{"compound": "Hf3Zr2V3N8", "space_group": "R3m", "method": "LDA", "N(E) within ~0.4 eV of E_F [states/eV per atom]": 0.549}